First-principles data

## AlN(0001), with NH2 on three in four of the top Al atoms and NH3 on the rest, carrying the product of N-H* + Ru(EtCp)2 → N-Ru(EtCp)* + EtCpH, H2 adsorbed, in-plane cell area 1.00 nm², pressure of the gas 10 Pa
transition-state theory on HSE06-D3(BJ)//r²SCAN+rVV10 results
remark: not checked against measurements; the polar slab has an unscreened field; the precursor's own reaction is doubtful; the reference surface relaxed to a lower form
log10 of the equilibrium fractional coverage by the intact molecule, ignoring reactions (250 °C): -7.2

## Cu$_2$O(100) with 5.6 bridging OH per 100 Å² (model for the native oxide on copper), aniline adsorbed, in-plane cell area 1.43 nm², pressure of the gas 10 Pa
transition-state theory on optB88-vdW//r²SCAN+rVV10 results
remark: not checked against measurements
log10 of the equilibrium fractional coverage by the intact molecule, ignoring reactions (250 °C): -5.3

## amorphous Si$_3$N$_4$ film surface with NH$_2$ and NH site densities of 4.3 and 4.3 nm⁻², respectively, bis(2,4-dimethylpentadienyl)ruthenium adsorbed on a full inhibitor layer of acetic acid (bound by AcOH + NH2* → C2H3O2* + NH3; 4.3 per nm²), in-plane cell area 1.16 nm², pressure of the gas 10 Pa
transition-state theory on rev-vdW-DF2//r²SCAN+rVV10 results
remark: not checked against measurements; one patch of a glass that a learned potential made; the slab has a lower form; with estimated vibrations
log10 of the equilibrium fractional coverage by the intact molecule, ignoring reactions (250 °C): -9.5

## hydroxylated monoclinic ZrO2(-111), with 4.5 bridging OH per nm², Mo(CO)6 adsorbed, 1.33 nm² cell, gas at 10 Pa
transition-state theory on HSE06-D3(BJ)//r²SCAN+rVV10 results
remark: not checked against measurements
log10 of the equilibrium fractional coverage by the intact molecule, ignoring reactions (250 °C): -6.0

## bare Ta(110), HfCl4 adsorbed, 1.23 nm² cell, gas at 10 Pa
transition-state theory on optB88-vdW//r²SCAN+rVV10 results
remark: not checked against measurements
log10 of the equilibrium fractional coverage by the intact molecule, ignoring reactions (250 °C): 0.0

## bare ruthenium(0001), HfCl4 adsorbed on a full inhibitor layer of pentanenitrile (bound by BuCN → C5H8N* + ½ H2; 2.5 per nm²), less one molecule per cell,, in-plane cell area 1.57 nm², pressure of the gas 10 Pa
transition-state theory on optB88-vdW//r²SCAN+rVV10 results
remark: not checked against measurements; with estimated vibrations
log10 of the equilibrium fractional coverage by the intact molecule, ignoring reactions (250 °C): 0.0

## amorphous HfO$_2$ film surface with an areal OH density of 6.7/nm², trimethoxy(propyl)silane adsorbed, in-plane cell area 1.19 nm², pressure of the gas 10 Pa
transition-state theory on rev-vdW-DF2//r²SCAN+rVV10 results
remark: not checked against measurements; one patch of a glass that a learned potential made
log10 of the equilibrium fractional coverage by the intact molecule, ignoring reactions (250 °C): -6.0

## amorphous TiO$_2$ film surface with an areal OH density of 4.1/nm², dicarbonyl(methylcyclopentadienyl)(nitrosyl)molybdenum adsorbed, in-plane cell area 1.46 nm², pressure of the gas 10 Pa
transition-state theory on HSE06-D3(BJ)//r²SCAN+rVV10 results
remark: not checked against measurements; one patch of a glass that a learned potential made
log10 of the equilibrium fractional coverage by the intact molecule, ignoring reactions (250 °C): -3.5

## bare tungsten(110), bis(ethylcyclopentadienyl)ruthenium adsorbed on a full inhibitor layer of pyridine (bound by pyridine → C5H4N* + ½ H2; 4.7 per nm²), in-plane cell area 1.48 nm², pressure of the gas 10 Pa
transition-state theory on optB88-vdW//r²SCAN+rVV10 results
remark: not checked against measurements; with estimated vibrations
log10 of the equilibrium fractional coverage by the intact molecule, ignoring reactions (250 °C): -6.6

## amorphous Al$_2$O$_3$ film surface with an areal OH density of 7.2/nm², methylsilane adsorbed, in-plane cell area 1.11 nm², pressure of the gas 10 Pa
transition-state theory on optB88-vdW//r²SCAN+rVV10 results
remark: not checked against measurements; includes a surface proton's move; one patch of a glass that a learned potential made; the slab has a lower form
log10 of the equilibrium fractional coverage by the intact molecule, ignoring reactions (250 °C): -6.7

## model SiOCH: methylated a-SiO$_2$, 2.8 Si-CH$_3$ nm⁻², 1.4 OH nm⁻², bis(cyclopentadienyl)cobalt adsorbed, in-plane cell area 1.45 nm², pressure of the gas 10 Pa
transition-state theory on rev-vdW-DF2//r²SCAN+rVV10 results
remark: not checked against measurements; one patch of a glass that a learned potential made; the slab may have a lower form
log10 of the equilibrium fractional coverage by the intact molecule, ignoring reactions (250 °C): -8.2

## clean TiN(100) surface, TiCl4 adsorbed on a full inhibitor layer of aniline (bound by aniline → C6H6N* + ½ H2; 4.5 per nm²), less one molecule per cell,, in-plane cell area 1.78 nm², pressure of the gas 10 Pa
transition-state theory on rev-vdW-DF2//r²SCAN+rVV10 results
remark: not checked against measurements; with estimated vibrations
log10 of the equilibrium fractional coverage by the intact molecule, ignoring reactions (250 °C): 0.0

## bare copper(111), H2O adsorbed on a full inhibitor layer of pivalic acid (bound by tBuCOOH → C5H9O2* + ½ H2; 3.4 per nm²), in-plane cell area 1.48 nm², pressure of the gas 10 Pa
transition-state theory on optB88-vdW//r²SCAN+rVV10 results
remark: r2SCAN+rVV10 missed its lab check on layers' densities and losses
log10 of the equilibrium fractional coverage by the intact molecule, ignoring reactions (250 °C): -3.0

## amorphous Ta2O5 with 4.7 OH per nm², trimethoxy(propyl)silane adsorbed, 1.27 nm² cell, gas at 10 Pa
transition-state theory on rev-vdW-DF2//r²SCAN+rVV10 results
remark: not checked against measurements; one patch of a glass that a learned potential made; the slab has a lower form
log10 of the equilibrium fractional coverage by the intact molecule, ignoring reactions (250 °C): -5.6

## Ge(100)-p(2×2) (bare surface, buckled dimers), GeCl4 adsorbed, in-plane cell area 1.28 nm², pressure of the gas 10 Pa
transition-state theory on HSE06-D3(BJ)//r²SCAN+rVV10 results
remark: not checked against measurements
log10 of the equilibrium fractional coverage by the intact molecule, ignoring reactions (250 °C): -6.3

## bare molybdenum(110), bis(ethylbenzene)molybdenum adsorbed on a full inhibitor layer of bis(dimethylamino)dimethylsilane (bound by SiMe2(NMe2)2 → SiC6H17N2* + ½ H2; 2.0 per nm²), less one molecule per cell,, in-plane cell area 1.54 nm², pressure of the gas 10 Pa
transition-state theory on r²SCAN+rVV10 results
remark: not checked against measurements; a structure isn't fully relaxed; with estimated vibrations
log10 of the equilibrium fractional coverage by the intact molecule, ignoring reactions (250 °C): 0.0

## a-WO$_3$ surface (4.1 OH nm⁻²) representing the native oxide of tungsten, MoOF4 adsorbed, in-plane cell area 1.46 nm², pressure of the gas 10 Pa
transition-state theory on HSE06-D3(BJ)//r²SCAN+rVV10 results
remark: not checked against measurements; one patch of a glass that a learned potential made
log10 of the equilibrium fractional coverage by the intact molecule, ignoring reactions (250 °C): -4.4